| formula | symmetry | case | theory | conduction band minimum below the vacuum level [eV] |
|---|---|---|---|---|
| Cs2RhF4Cl2 (100) surface | I4/mmm | film 6.9 angstroms in thickness | r2SCAN | 6.03 |
| Al2BAs3 (010) surface | Imm2 | film 11.4 angstroms in thickness | LDA | 4.05 |
| HfSn2S6 | C2/m | atomically thin sheet, 2-layer | r2SCAN | 5.57 |
| RbBiF6 (11-20) surface | R-3 | film 15.7 angstroms in thickness | PBEsol | 6.65 |
| SrMn2F6 (10-11) surface | P-31m | film 7.0 angstroms in thickness | PBEsol | 2.44 |
| Mg2ZnN2 (110) surface | I4/mmm | film 13.3 angstroms in thickness | r2SCAN | 3.27 |
| ordered Mg0.2Cd0.8Se0.2Te0.8 (010) surface | Cm | film 6.8 angstroms in thickness | LDA | 4.07 |
| ordered Ga0.5Al1.5NP (11-20) surface | P3m1 | film 7.0 angstroms in thickness | r²SCAN+rVV10 | 3.74 |